First-principles data

Task: estimate the r2SCAN with HSE06 band edges result for HfMo2 on a 6H-SiC(000-1) substrate (remark: this method failed its lab check).
Answer: E_c − E_F at the interface 1.37 eV and E_F − E_v at the interface 1.54 eV

Q: What does r2SCAN+rVV10 give for an In(101)/layered boron nitride-type BN(0001) stack (remark: this method failed its lab check)?
A: The interfacial work of separation is 0.32 J/m2, the W_ad (capped at 2γ_metal) is 0.32 J/m2 and the Young–Dupré contact angle is 112 degrees.
In the lab, In on BN (cubic) shows a work of adhesion of 0.3 J/m² (1273 K, liquid metal, wetting angle).

Q: What does r2SCAN meta-GGA give for the Al2O3/largely disordered Al3Ni interface, with 7 O/nm² at the interface (remark: a learned potential made the glass)?
A: The Φ_m of the separated electrode is 4.518 eV.

Task: estimate the r2SCAN+rVV10 result for hexagonal AuSn(0001) with a cubic TmMg(110) overlayer.
Answer: minimum interfacial distance 2.63 angstrom

Q: What does r2SCAN with HSE06 band edges give for YSb on BP(001) (remark: this method failed a lab check: a barrier's change between two contacts on one III–V crystal; this method failed a lab check: a barrier's change between two nitrides or other such compounds on Si or Ge)?
A: The E_c − E_F at the interface is 1.16 eV and the E_F − E_v at the interface is 0.79 eV.

Task: estimate the r2SCAN+rVV10 with HSE06 band edges result for rhombohedral B6P(0001) covered by hexagonal Ti(0001) (remark: this method failed a lab check: a barrier's change between two metals on one substrate).
Answer: E_c − E_F at the interface 1.02 eV and E_F − E_v at the interface 2.18 eV

Task: estimate the r2SCAN+rVV10 result for cubic CsHgF3(100) with a cubic Sc2O3(100) overlayer.
Answer: interfacial work of separation 1.96 J/m2, minimum interfacial distance 1.95 angstrom and interfacial dipole shift -0.41 eV

Task: estimate the r2SCAN+rVV10 with HSE06 band edges result for single-layer HfSe2 in contact with Mo(100) (remark: this method failed a lab check: a barrier's change between two contacts, against spectra).
Answer: E_c − E_F at the interface 0.237 eV and E_F − E_v at the interface 0.899 eV

Task: estimate the r2SCAN+rVV10 result for Cmc21 Si2N2O(110) on P63/mmc InSe(0001).
Answer: interfacial work of separation 0.43 J/m2, minimum interfacial distance 2.51 angstrom and interfacial dipole shift 1.31 eV

Q: What does r2SCAN+rVV10 give for hexagonal BaAl2O4(0001) with a rhombohedral HgIn(11-20) overlayer (remark: this method failed a lab check: work of separation)?
A: The interfacial work of separation is 0.93 J/m2.

Q: What does r2SCAN+rVV10 give for Fd-3m TiW(100) [bcc (100)] on Pnnm OsAs2(101)?
A: The minimum interfacial distance is 2.51 angstrom and the interfacial dipole shift is -0.65 eV.

Q: What does r2SCAN+rVV10 give for P21/c Pd7Se2(10-1) on P63/mmc Pt2B(0001)?
A: The interfacial work of separation is 2.97 J/m2, the minimum interfacial distance is 2.48 angstrom and the work function difference (Pd7Se2 minus Pt2B) is -0.50 eV.